Computed values

## hydrogenated amorphous silicon carbide (a-SiC:H, 42 at.% H, Si40C44H60 cell), reaction Si-CH3 + CH3OH → Si-OCH3 + CH4 of one molecule with one Si-CH3 bond, at one 1.89 Å bond picked for a low product, with the attacked Si bonded to 4 C, and the leaving C to 3 H and 1 Si at angles of 104°, 109° and 122° to the bond, in the product
r2SCAN+rVV10 results
remark: the glass is a bond-switching model
Si–O distance (attacked atom to the molecule's O): 1.66 angstrom